First-principles data

When Cu3AuLi6 (C2) is calculated with SevenNet-l3i5 (machine-learned potential), the bulk modulus is 42 GPa. We ran r²SCAN on Al2TaTi3C2 (P3m1, No. 156) (+1.5% equibiaxial strain in (10-10), other strain components zero) and found that its density of states within about 0.2 eV of the Fermi level is 0.352 states/eV per atom, its energy relative to the unstrained cell is 7.413 meV/atom and its mean in-plane stress, positive in tension is 5.606 GPa.